DFT results

LDA run on Ca2Na2AsP (P-4m2, tetragonal) finished: enthalpy of mixing ΔH_mix from the F-43m end members NaCaP and NaCaAs = 0.294 meV per atom